Computed values

When a neutral Nᵢ center in V₆WN₇ [R3̄, No. 148] (28-atom supercell, elemental reference states) is calculated with r2SCAN+SOC (remark: doubtful: it includes the strain energy of another functional's geometry), the defect formation energy is 4.0 eV.
We ran GGA-PBE on ordered Sn₀.₅Ge₀.₅O₂ [P2₁/c, No. 14] and found that its shortest distance between two atoms is 1.887 Å.